DFT results

TiNi₂Ga in No. 123 by HSE06 => softest optical mode frequency at q = 0 (negative if unstable) 139.1 cm-1
Zr₂Cu₂GeSiSb₂ in No. 115 by HSE06 => softest optical mode frequency at q = 0 (negative if unstable) 77.04 cm-1
SrMnAgP in No. 129 by PET-OMat-S (machine-learned potential) => softest optical mode frequency at q = 0 (negative if unstable) 31.29 cm-1
trisodium antimonate in No. 218 by MACE-MPA-0 (machine-learned potential) => softest optical mode frequency at q = 0 (negative if unstable) 48.30 cm-1
TiPtNi2Al4 in R3m by EAM (force field) => softest optical mode frequency at q = 0 (negative if unstable) 40.45 cm-1
CsHgAlP2 in C2/m by PBEsol => softest optical mode frequency at q = 0 (negative if unstable) 19.90 cm-1
Lu₆Ga₂N in No. 225 by PBEsol => softest optical mode frequency at q = 0 (negative if unstable) 23.45 cm-1
C14H18Ag2Cl4N2 in C2/m by rVV10 => softest optical mode frequency at q = 0 (negative if unstable) -188.9 cm-1
InAl₅As₄Sb₂ in No. 156 by PET-OMAD-S (machine-learned potential) => softest optical mode frequency at q = 0 (negative if unstable) 30.04 cm-1
Pt₂NiTi₃ in No. 160 by PET-OMat-S (machine-learned potential) => softest optical mode frequency at q = 0 (negative if unstable) 57.75 cm-1
La₄PtPS₂ in No. 10 by PET-OMat-S (machine-learned potential) => softest optical mode frequency at q = 0 (negative if unstable) 64.03 cm-1
CoPt in P4/mmm, on the lattice of RuPt by PBEsol => softest optical mode frequency at q = 0 (negative if unstable) 120.6 cm-1
LiAg₂SbCl₆ in No. 146 by PET-MAD-S 1.6 (machine-learned potential) => softest optical mode frequency at q = 0 (negative if unstable) 26.17 cm-1
Pt₄Cd₃Al in No. 139 by SevenNet-0 (machine-learned potential) => softest optical mode frequency at q = 0 (negative if unstable) 47.01 cm-1
BaAg₂ZnSn in No. 44 by PBEsol => softest optical mode frequency at q = 0 (negative if unstable) 51.10 cm-1
LuMoN₃ in No. 40 by PET-OMAD-S (machine-learned potential) => softest optical mode frequency at q = 0 (negative if unstable) 74.64 cm-1
PdPt₂NiGe₂ in No. 156 by MACE-MPA-0 (machine-learned potential) => softest optical mode frequency at q = 0 (negative if unstable) 78.65 cm-1
La3RhIn3Sn2 in P-62m by PET-MAD-S 1.6 (machine-learned potential) => softest optical mode frequency at q = 0 (negative if unstable) 56.02 cm-1
AgCd5 in P4/mmm by PET-OMAD-S (machine-learned potential) => softest optical mode frequency at q = 0 (negative if unstable) 24.14 cm-1
CaLaY2Te4 in P2/m by PBEsol => softest optical mode frequency at q = 0 (negative if unstable) 33.08 cm-1
UIr6Ge6 in P6/mmm by SevenNet-l3i5 (machine-learned potential) (remark: not the ground state) => softest optical mode frequency at q = 0 (negative if unstable) -58.40 cm-1
Zn₂ScAl₃O₈ in No. 8 by MACE-MPA-0 (machine-learned potential) => softest optical mode frequency at q = 0 (negative if unstable) 108.8 cm-1
Co2Pt2Ni3 in C2/m by r2SCAN => softest optical mode frequency at q = 0 (negative if unstable) 102.3 cm-1
C₃₁H₁₆Br₂N₉ in No. 2 by r2SCAN+D3(BJ) => softest optical mode frequency at q = 0 (negative if unstable) 20.89 cm-1